HSE06 on r2SCAN+rVV10 geometries predicts that a freestanding (-101)-oriented monoclinic ZrO₂ (P21/c) thin film with a thickness of 8 cation layers (bare slab, in-plane cell relaxed, areas from the unrelaxed cell) (remark: this method missed its lab check; the k-mesh can miss a band edge) has a bulk-referenced ionization potential (average of the two surfaces) of 7.50 eV. one-shot HSE06 on r2SCAN+rVV10 orbitals and geometries gives a free-standing HfO₂ slab (parent phase: polar orthorhombic Pca21, orientation: (011), cation layers: 8) (polar axis along c, 1 HCl adsorbed on each surface per 37 Å² cell) (remark: not checked against measurements; it may have no barrier to the lower form; sensitive to the arrangement of H; only metastable; the k-mesh can miss a band edge) an ionization energy (IE) of the surface toward which the polarization points of 6.59 eV, a VBM depth below the vacuum level of the negative polar face of 8.91 eV, an E_ea (positively polarised face) of 2.65 eV, an EA (negative polar face) of 4.97 eV and a calculated bandgap (counting any surface states) of 4.0 eV. HSE06 on r2SCAN+rVV10 geometries predicts that a free-standing Hf₀.₅Zr₀.₅O₂ slab (parent phase: polar orthorhombic Pca21, orientation: (101), cation layers: 5) (clean slab, c as the polar axis, Hf layers alternating with Zr layers) (remark: not checked against measurements; it may have no barrier to the lower form; only metastable; the k-mesh can miss a band edge) has an ionization energy (IE) of the surface toward which the polarization points of 6.26 eV, a VBM depth below the vacuum level of the negative polar face of 7.35 eV, an E_ea (positively polarised face) of 1.53 eV, an EA (negative polar face) of 2.62 eV and a calculated bandgap (counting any surface states) of 4.7 eV.